Within HSE06, BaSeO4 [Pnma] is found to have a net magnetic moment μ of 0.0 μ_B/atom.

Lu6MnTl2 [P-62m] was studied in r2SCAN, where its net magnetic moment μ equals 0.0 μ_B/atom.

TcO(SO4)·H2O [C2] was studied in r2SCAN, where its net magnetic moment μ equals 0.0 μ_B/atom.

Fe₂CaO₄ [Cmmm] was studied in r2SCAN+U, where its net magnetic moment μ equals 0.0 μ_B/atom.

Within r2SCAN, AuCs₂O [Pnnm] is found to have a net magnetic moment μ of 0.0 μ_B/atom.

Mo4PtB4 [P-4m2] was studied in PBE, where its net magnetic moment μ equals 0.0 μ_B/atom.

PdRb₂Se₂ [Immm] was studied in r2SCAN, where its net magnetic moment μ equals 0.0 μ_B/atom.

Within r2SCAN, Si3O6N [Cmc21] is found to have a net magnetic moment μ of 0.0 μ_B/atom.

Within r2SCAN, ramsdellite-type TiO₂ is found to have a net magnetic moment μ of 0.0 μ_B/atom.

Within r2SCAN, AlNi₂Mn₃ [Cmmm] is found to have a net magnetic moment μ of 2.2 μ_B/atom.

Within PBEsol, Ho₃Na₂F₁₁ [P1] (remark: 4f moments left out) is found to have a net magnetic moment μ of 0.0 μ_B/atom.

BaP₂N₄ [Ama2] was studied in r2SCAN, where its net magnetic moment μ equals 0.0 μ_B/atom.

Mn₂NaCsP₂ [P4mm] was studied in r2SCAN+rVV10, where its net magnetic moment μ equals 0.0 μ_B/atom.

FeSiO₃ [Pnma] was studied in r2SCAN, where its net magnetic moment μ equals 0.0 μ_B/atom.

Within r2SCAN, Au₂LuGd [Fm3̄m] is found to have a net magnetic moment μ of 0.0 μ_B/atom.

AgNaF₄ [I4/mcm] was studied in PBE, where its net magnetic moment μ equals 0.0 μ_B/atom.

AgF₄ [Im3̄m] was studied in PBE, where its net magnetic moment μ equals 0.1 μ_B/atom.

PbPt₂Lu₂ [P4/mbm] was studied in r2SCAN, where its net magnetic moment μ equals 0.0 μ_B/atom.

Within r2SCAN, Cu₃Sr₂O₅ [Cmmm] is found to have a net magnetic moment μ of 0.0 μ_B/atom.

LuBaF₅ [I4/mcm] was studied in r2SCAN, where its net magnetic moment μ equals 0.0 μ_B/atom.

Within r2SCAN, Cu₇Li₂S₆ [P3m1] is found to have a net magnetic moment μ of 0.0 μ_B/atom.

Within r2SCAN, Fe₄Li₇S₈ [Cm] is found to have a net magnetic moment μ of 0.1 μ_B/atom.

NbNi₂O₃F₃ [Pmn2₁] was studied in r2SCAN+U, where its net magnetic moment μ equals 0.0 μ_B/atom.

Within r2SCAN, BeNi₃Fe₂ [P4/mmm] (remark: the magnetic order is undecided) is found to have a net magnetic moment μ of 1.2 μ_B/atom.